Simulation summary

V2SeTe (C2/m, no. 12); PW91 (remark: doubtful: it includes the strain energy of another functional's geometry); formation energy -0.32 eV/atom
Sn2Pt2S7Se (P3m1, no. 156); GLLB-SC; electron effective mass 0.39 m_e
In2Al2BN5 (R3m, no. 160), at 3 GPa; PBE; change in volume -1.795 %
B2 AlRu; MACE-MPA-0 (machine-learned potential) (remark: without LO-TO splitting); highest zone-center phonon 287 cm-1